Simulation summary

| Formula | Space group | Case | Method | Remark | Result |
|---|---|---|---|---|---|
| amorphous mixed oxide of indium, gallium and zinc in the atomic proportions 5:1:6 | - | In atom (bonded to 5 O; 3.72 Å from the defect) at an O vacancy holding two H (charge +2; as one H on metal and a hydroxyl; the missing O was bonded to 1 In and 3 Zn; nearest metals Zn at 1.8 Å, In at 2.0 Å, Zn at 2.4 Å, Zn at 2.4 Å and In at 3.6 Å) | r2SCAN meta-GGA | not checked against measurements; a learned potential made the glass; includes a lasting rearrangement of the glass; without the cell's charged background, about 0.2 eV higher per unit of positive charge; with the core hole its sign may differ | initial-state In 1s binding-energy shift (relative to its element's mean in the defect-free film) 0.31 eV; initial-state In 1s binding-energy shift (relative to the same atom without the defect) -0.03 eV |
| gas-phase dissociation InH3(NHMe2)⁻ (in loosely held pieces) → InH2(NHMe2)⁻ (as loosely held pieces) + H | - | - | ωB97M-V//ωB97X-D3(BJ) | not checked against measurements; the ion is at best metastable; a dipole-bound anion wouldn't show in this basis | dissociation energy at 0 K 2.17 eV |
| gas-phase reaction Mo(OEt)6 → MoH(OEt)5 + MeCHO | - | - | transition-state theory on ωB97M-V//PBE0-D3(BJ) | not checked against measurements | log10 of the high-pressure rate constant in s⁻¹ (200 °C) -6.7; log10 of the high-pressure rate constant in s⁻¹ (300 °C) -3.2; log10 of the high-pressure rate constant in s⁻¹ (400 °C) -0.7 |
| monoclinic zirconium oxide | P2_1/c | copper-for-zirconium substitution, charge +1, spin 1, about C1 symmetry, nucleus: Cu with 4 O at 1.80 to 1.84 Å, part of the defect, 1.84 Å from the atom with the most spin | PBEsol on HSE06 geometries | a lower, rearranged state exists | net spin on the atom (in its Voronoi cell) 0.053 electrons |
| fluorinated beta-Ga2O3(010), 11.6 F/nm² | - | ligand transfer F* + NbCl5 → Cl* + NbFCl4, which hands Cl to a top Ga atom (originally bonded to 3 F and 2 O), surface area of 1.37 nm² per cell | transition-state theory on RPBE//r²SCAN+rVV10 | r2SCAN+rVV10 missed its lab check on barriers; a higher saddle may lie on the way; a lower path may exist; the products lie above the transition state; the surface is metastable, as it has a lower form | log10 of the rate constant of crossing the barrier in s⁻¹ (from the adsorbed state, 150 °C) 5.4; log10 of the rate constant of crossing the barrier in s⁻¹ (from the adsorbed state, 250 °C) 6.7; log10 of the rate constant of crossing the barrier in s⁻¹ (from the adsorbed state, 350 °C) 7.6 |
| monoclinic (P21/c) HfO2 with N on 1.56% of the anion sites and F on 1.56% of the anion sites | - | stress-free, Hf32O62NF cell | r²SCAN+rVV10 | - | mean Born effective charge of Hf 5.12 e; mean Born effective charge of O -2.57 e; mean Born effective charge of N -3.12 e; mean Born effective charge of F -1.60 e |
| amorphous mixed oxide of indium, gallium and zinc in the atomic proportions 2:1:1 | - | Zn atom (bonded to 4 O and 1 H; to 5 O without the defect; 2.08 Å from the defect) at an O vacancy holding two H (charge +2; as one H on metal and a hydroxyl; the missing O was bonded to 2 Ga and 1 Zn; nearest metals Ga at 1.8 Å, Ga at 1.9 Å, Zn at 2.1 Å, Ga at 2.5 Å and Ga at 3.7 Å) | HSE06 on r²SCAN geometries | such values missed their lab check; a learned potential made the glass | quadrupole coupling C_Q of ⁶⁷Zn -41.6 MHz |
| clean W(110) | - | 1,3-diisopropylimidazol-2-ylidene adsorbed, A = 1.13 nm² per cell | RPBE//r²SCAN+rVV10 | not checked against measurements | molecular adsorption energy (negative if bound) -1.19 eV |
| tetragonal (P42/nmc) ZrO2 with Cd on 9.38% of the cation sites and compensating vacancies on 4.69% of the O sites | - | stress-free, one quasi-random Zr29Cd3O61 cell | HSE06 on r²SCAN+rVV10 geometries | the same calculation in r2SCAN+rVV10 missed its lab check; the polar phase is strongly distorted; the tetragonal cell is distorted, and is tetragonal only on average | energy relative to the polar Pca21 phase -53.5 meV per formula unit |
| CaIrIn4 | Pmma | crystal structure from r²SCAN, cell edges b, c, a in order of increasing length | LAK + Boltzmann transport with a constant relaxation time | the same calculation in r2SCAN missed its lab check on Hall coefficients for a constant mean free path | ordinary weak-field Hall coefficient at 295 K (negative if electron-like) (field along a) 9.72 ×10⁻¹⁰ m³/C; ordinary weak-field Hall coefficient at 295 K (negative if electron-like) (field along b) 10.5 ×10⁻¹⁰ m³/C; ordinary weak-field Hall coefficient at 295 K (negative if electron-like) (field along c) 8.04 ×10⁻¹⁰ m³/C; ordinary weak-field Hall coefficient at 295 K (negative if electron-like) (averaged over directions) 9.42 ×10⁻¹⁰ m³/C |
| nitrogen substituting for oxygen in amorphous InGaZnO4 with a low density of 5.53 g/cm³ | - | n-type limit (EF at the CBM), chemical potentials set by ½N2 and ½O2, original first shell of the O site: Ga at 1.87 Å, In at 2.11, 2.24 and 2.42 Å | r2SCAN meta-GGA | a learned potential made the glass; not checked against measurements, and a related check on crystals missed; one site in one model | formation energy (charge -1) 4.11 eV |
| H-transfer step from adsorbed CHNC(CH3)NC to the Ru(0001) surface, CHNC(CH3)NC* → CNC(CH3)NC* + H* | - | - | r²SCAN+rVV10//rev-vdW-DF2 | not checked against measurements | reaction energy (each species adsorbed separately) -0.33 eV |